DFT results

m-HfO₂, interstitial fluorine (Fᵢ), spin magnetic moments of 1 and 0 μB in charge states 0 and -1, respectively, metastable in charge state -1
functional: DD-r²SCAN
remark: such values missed their lab check
vertical emission energy for recombination of a conduction band electron with the defect in charge state 0: 2.46 eV
E_abs for electron photoemission to the conduction band from q = -1 (vertical): 5.99 eV

one K atom on free-standing monolayer 1T-PtSe2 with one Se vacancy in the upper face
functional: RPBE on r²SCAN+rVV10 geometries
remark: the same calculation in r2SCAN+rVV10 missed its lab check; may not be converged
saddle-point energy for permeation relative to the free atom: 1.82 eV
energy at the top of the pass-through path measured from the adatom state on the pristine monolayer: 3.25 eV

SiC in P6₃mc, Al substituting for Si at the 90° Si-core basal Shockley partial, 4H polytype, Burgers vector 1/3⟨1-100⟩, line along ⟨11-20⟩, glide plane (0001), core structure: glide set, with the double-period reconstruction, one defect per 12.3 Å of line
functional: r²SCAN
remark: not checked against measurements
Fermi level above the bulk VBM at which the defect at the core changes between charge states +1 and -1: 0.84 eV

gaseous CrO2, name: chromium dioxide
functional: CCSD(T)//ωB97X-D3(BJ)
remark: a large triples correction
adiabatic ionization energy (AIE): 9.38 eV

diffusion of the Si vacancy along the (101) twin boundary in C54 TiSi2, axes ordered a < b < c
functional: r²SCAN
remark: not checked against measurements
diffusion barrier along [010]: 1.54 eV
diffusion barrier along [1̄01]: 0.78 eV
minimum migration barrier over directions, relative to the bulk value: 0.39 eV
migration barrier in the easiest direction minus the bulk's, plus the segregation energy: -1.03 eV

amorphous Si3N4 with 4.3 NH2 and 4.3 NH per nm², surface N atom (bonded to H and Si, and to C of the adsorbate; 0.3 Å below the adsorbate-free surface's top heavy atom) beside reacted W(CO)6 (inserted into a surface Si-N bond), coverage 0.86 per nm²
functional: r²SCAN on r²SCAN+rVV10 geometries
remark: one small patch, and a learned potential made the glass; the surface is metastable, as it has a lower form; other products may be lower
Q_Bader of N (ground state): -1.61 e
final-state partial charge on N from Bader analysis, including the charge of the core hole: -1.39 e

Σ97 (5 5 12)[1-10] symmetric tilt grain boundary in bcc Mo
functional: PBEsol
remark: the same calculation in r2SCAN missed its lab check
GB energy: 1.604 J m⁻²

neutral B atom interacting with a neutral Sr atom in vacuum, lowest-energy state found, zero impact parameter, as a function of c.m. collision energy
functional: scalar-relativistic PBE0
remark: not checked against measurements
r_min at 1000 eV: 0.3718 Å
r_min at 3000 eV: 0.2242 Å